crystal & space group & system & functional & remark & result \\
\hline
H-passivated Si(001)-(2×1) with rebonded SB step edges & - & reaction BCl3(g) + H* → BCl2* + HCl(g) (exchange with a surface group; the two bonds swap partners) at a surface Si atom that is rebonded to a step, 4.73 nm² surface cell & ωB97M-V//r2SCAN+rVV10 with a CCSD(T) cluster correction & not checked against measurements & ΔE‡ (from the adsorbed state) 1.69 eV; transition-state energy relative to the separated reactants 1.33 eV; E$_{b}$,rev referenced to the adsorbed products 0.98 eV; energetic span δE, max(E$_{j}$ − E$_{i}$) with state j after state i, desorption included 1.69 eV \\
w-Al$_{0.67}$Sc$_{0.33}$N with Ca at 6.25% of the metal sites and charge-balancing vacancies at 2.08% of the N sites & - & fully relaxed, single Al$_{29}$Sc$_{16}$Ca$_{3}$N$_{47}$ SQS & r2SCAN meta-GGA & - & static dielectric constant perpendicular to c at fixed strain 10.10; static dielectric tensor component ε$_{33}$ at fixed strain 14.06 \\
clean (110) surface of molybdenum & - & reaction Mo(CO)6 → Mo(CO)5* + CO* at a full inhibitor layer of CF3COOH (bound by CF3COOH → C2OF3* + O* + ½ H2; 3.9 per nm²), 1.54 nm² supercell & r2SCAN+rVV10 & not checked against measurements & reaction energy from the separated reactants to the adsorbed products 0.00 eV \\
a-InGaZnO (In:Ga:Zn = 1:1:2) & - & Zn atom (bonded to 4 O; 3.56 Å from the defect) at an O vacancy holding one H (charge +1; as H on metal; the missing O was bonded to 1 In, 1 Ga and 2 Zn; nearest metals Zn at 2.0 Å, Zn at 2.0 Å, In at 2.2 Å, Ga at 2.5 Å and Zn at 3.4 Å) & r2SCAN meta-GGA & not checked against measurements; a learned potential made the glass; without the cell's charged background, about 0.2 eV higher per unit of positive charge; with the core hole its sign may differ & Zn 1s binding energy shift in the initial-state approximation, relative to the Zn mean in the pristine film -0.10 eV; initial-state contribution to the Zn 1s binding energy shift, referenced to the same atom with no defect present 0.06 eV \\
CO on unpassivated, bare Pt(111) & - & intact molecule, surface coverage 0.94 nm^-2 & r2SCAN+rVV10 & - & shortest bond length between an C atom of the adsorbate and an Pt atom of the surface 2.09 Å; largest change in C–O bond distance upon adsorption 0.054 Å \\
In–Sb bond cleavage in InCl$_{2}$(H$_{2}$O)-SbH$_{2}$ (a cluster model of InSb) by HCl in aqueous solution & - & extra explicit H2O: 3, etchant: 1 mol/L, preassociated, pathway: metal binds incoming ligand first & LC-ωPBE-D3(BJ)/SMD//B3LYP-D4 & this method missed its lab check; includes the metal's uptake of water; the metal may hold too few waters & G(reactant complex) − G(separated reactants) at 25 °C 9.7 kJ mol⁻¹; activation free energy from the separated reactants to the first transition state (In–Cl bond formation) at 25 °C 28.1 kJ mol⁻¹; ΔG(INT1) at 25 °C relative to separated reactants (scissile bond intact, incoming non-water ligand coordinated to the metal) -14.0 kJ mol⁻¹; TS2 free energy vs. free reactants (2 H transfers, 25 °C) 49.5 kJ mol⁻¹; ΔG of the second intermediate vs. separated reactants (bond intact, new ligand other than H2O on the metal, 25 °C) 1.2 kJ mol⁻¹; relative Gibbs energy of the post-reaction complex (25 °C, separated reactants as zero) -6.0 kJ mol⁻¹ \\
amorphous Si$_{3}$N$_{4}$ with F and NH surface densities of 4.3 and 4.3 nm⁻², respectively & - & etch step (*N)3SiF + HCl(g) → (*N)2SiClF + *NH (HCl breaking the Si-N back bond), at the Si atom initially bonded to one F (1.58 Å) and three N (1.73, 1.77, 1.80 Å), 1.77 Å bond cleaved, 1.16 nm² surface cell & r2SCAN+rVV10 & its edge-sharing tetrahedra may be unusually reactive; one patch of a glass that a learned potential made; one site of one small amorphous model; the surface is metastable, as it has a lower form & new Si-Cl bond length in the product 2.05 Å; new N-H bond length in the product 1.00 Å \\
wurtzite CdS & P6$_{3}$mc & F replacing S & r2SCAN+rVV10 with HSE06 band edges & this method missed its lab check & highest stable charge state 1 e; lowest charge state that is stable -1 e \\
a-InGaZnO$_{4}$ cooled at a rate of 3 × 10¹² K/s & - & In atom (bonded to 5 O; to 6 O without the defect; 2.48 Å from the defect) at an O vacancy holding two H (charge 0; as two H on metals; the missing O was bonded to 2 In and 1 Ga; nearest metals Ga at 1.9 Å, In at 2.0 Å, In at 2.5 Å, Zn at 3.1 Å and Ga at 3.4 Å) & LAK on r2SCAN geometries & such values missed their lab check, which had only other elements; a learned potential made the glass; the sign means little, as η is near 1 & ¹¹⁵In NMR quadrupolar coupling parameter C_Q -301 MHz \\
atomic O adsorbed on clean W(110) & - & coverage of 0.88 nm⁻² & r2SCAN+rVV10 & - & adsorbate charge state from Bader charge analysis (net charge, electron gain negative) -1.17 e; work function change upon adsorption -0.02 eV; absolute net spin population of the adsorbate from Hirshfeld analysis 0.00 μ_B \\
diamond (C) & - & substitutional In dopant, minimum-energy configuration at every charge state & r2SCAN meta-GGA & - & algebraically smallest eigenvalue of P$_{ij}$, the elastic dipole tensor, in the 0 charge state (positive if the crystal expands) 38.9 eV; second-largest principal component of the elastic dipole tensor for charge state 0 (positive if the defect expands the lattice) 50.0 eV; elastic dipole tensor, max. principal value (q = 0, > 0 for expansion) 50.0 eV \\
ZrO$_{2}$ in non-crystalline form & - & reaction Zr-O + H2 → Zr-H + H-O of one molecule with one Zr-O bond, one bond selected for low E$_{TS}$, r = 2.07 Å, CN(attacked Zr) = 6 O, CN(leaving O) = 3 Zr, θ(Zr–O–Zr) = 126° and 129° relative to the bond & r2SCAN+rVV10 & not checked against measurements; a learned potential made the glass; other bonds change too; the search is unsure in glasses with a metal & encounter complex energy relative to the infinitely separated molecule and glass 0.48 eV \\